Q: What does TM give for tetragonal Pt₃Co₃MoTi [P-4m2]?
A: The mean density of states in a window of roughly ±0.2 eV centred on E_F is 0.738 states/eV per atom, the spin polarization around the Fermi energy is -31.60 % and the highest spin moment of any atom is 1.624 μ_B.

Q: What does r²SCAN+rVV10 give for orthorhombic Hf₂SiGeO₈ [Cmmm]?
A: The direction-averaged hole mass m_h (harmonic mean) is 1.677 mₑ.

Q: What does LDA give for tetragonal Al₂B₃N₅ [I-4m2] (remark: doubtful: it includes the strain energy of another functional's geometry)?
A: The formation energy per atom is -1.37 eV per atom.

Task: estimate the WC result for tetragonal Cu₂Ag₂O₃ [I4₁/amd] (under 3 GPa pressure) (remark: doubtful).
Answer: magnetic moment 0.00 μ_B/atom

Task: estimate the SevenNet-0 (machine-learned potential) result for hexagonal CuPd₅ [P-6m2].
Answer: mean atomic volume 14.9 Å3/atom

Q: What does PBEsol give for tetragonal MnCuRbTe₂ [I-4m2] (-1.2% uniaxial deformation along [001])?
A: The highest spin moment of any atom is 4.074 μ_B, the energy relative to the unstrained structure is 0.410 meV atom⁻¹ and the uniaxial normal stress (compression negative) is -0.359 GPa.

Task: estimate the r2SCAN result for rhombohedral Ga₄N₃P [R3m] (under 6 GPa pressure).
Answer: a-axis lattice constant 3.295 Å, lattice constant c 32.90 Å, density ρ 5.665 g cm⁻³, avg. NN distance r_NN 1.974 Å, shortest N–neighbor distance in the first coordination shell 1.927 Å and maximum distance from N to its first-shell neighbors 1.992 Å

Task: estimate the HSE06 result for rhombohedral LuAgTe₂ [R-3m].
Answer: CBM effective mass 0.26 mₑ